Calculations on Ga$_{5}$Al$_{3}$N$_{6}$As$_{2}$ in P3m1 with HSEsol yield a D(E) averaged from about 0.4 eV below to about 0.4 eV above E$_{F}$ of 0.081 states/eV per atom.

Calculations on Sr2Ni2In3Sn3 in C2 with AM05 yield a D(E) averaged from about 0.4 eV below to about 0.4 eV above E$_{F}$ of 0.438 states/eV per atom.

Calculations on ordered Si$_{0.5}$Ge$_{0.5}$ in Iba2 with DFT-LDA yield a D(E) averaged from about 0.4 eV below to about 0.4 eV above E$_{F}$ of 0.189 states/eV per atom, a Γ-point frequency of the computational cell's topmost phonon branch of 431.6 cm⁻¹ and an alloy formation energy referenced to the Ia$\bar{3}$ phases of silicon and germanium of 18.19 meV/atom.

Calculations on Ta$_{9}$Sn$_{2}$Pb in C2/m (-2.4% (100) biaxial strain) with HSE03+SOC yield a D(E) averaged from about 0.4 eV below to about 0.4 eV above E$_{F}$ of 0.667 states/eV per atom, a strain energy of 14.10 meV/atom and an average in-plane stress (tensile positive) of -4.412 GPa.